crystal; space group; case; method; IP [eV]
(001) CaCO3 surface; P-1; slab thickness = 18.7 Å; HISS; 7.88